low-density amorphous structure of InGaZnO4 at 5.53 grams per cubic centimetre, In atom (neighbours O at 2.10, 2.12, 2.18, 2.26 and 2.50 Å; nearest metal Ga at 2.99 Å; 1.72 Å from the defect) with the most spin in its sphere at an O vacancy (charge +1; the missing O was bonded to 3 In and 1 Ga; nearest metals In at 1.7 Å, Ga at 2.0 Å, In at 2.5 Å, In at 2.5 Å and Zn at 3.3 Å) by LAK on r2SCAN geometries (remark: a learned potential made the glass; this form is never the stable one in HSE06) → l = 0 component of the spin population in the atom's PAW augmentation sphere 0.061 electrons, atomic p spin population (PAW sphere) 0.065 electrons, spin-up minus spin-down d occupation in the atom's PAW sphere 0.011 electrons
amorphous gallium-zinc oxide (1:5 Ga:Zn), Zn atom (neighbours O at 1.98, 2.01 and 2.02 Å; nearest metal Zn at 2.58 Å; 1.64 Å from the defect) with the most spin in its sphere at an O vacancy (charge +1; the missing O was bonded to 4 Zn; nearest metals Zn at 1.6 Å, Zn at 2.1 Å, Zn at 2.7 Å, Zn at 2.7 Å and Ga at 3.2 Å) by LAK on r2SCAN geometries (remark: a learned potential made the glass; this form is never the stable one in HSE06) → l = 0 component of the spin population in the atom's PAW augmentation sphere 0.065 electrons, atomic p spin population (PAW sphere) 0.055 electrons, spin-up minus spin-down d occupation in the atom's PAW sphere 0.013 electrons